Calculated properties

According to PBEsol, the band of the antisymmetric C-H stretch of CH3 bonded to N (the lower in wavenumber of 2 such; one mode per cell) at the reacting site after the step O-HfCl3* + MeNH2 → O-HfCl2(NHMe)* + HCl (earlier: HfCl4 binds at O-H and loses Cl as HCl) on α-cristobalite SiO₂(101) surface with 4.9 single silanol groups per nm² (1.6 nm² supercell) (remark: not checked against measurements; another conformer than in r2SCAN+rVV10; the product may have lower forms) has an infrared intensity (per cell, field normal to the surface) of 1.5 km/mol.